Computed values

Formula & Symmetry & System & Theory & Remark & Result \\
\hline
Sr$_{2}$NBr & R$\bar{3}$m & substitutional C impurity at the N site (CN), 1 in 7 & PBEsol+D3(BJ) & doubtful: it includes the strain energy of another functional's geometry & substitution energy 4.20 eV \\
(0001)-oriented AuCu$_{3}$O$_{2}$ surface & R$\bar{3}$m & 5.8 Å film & PET-OMat-S (machine-learned potential) & - & surface energy 0.48 J/m² \\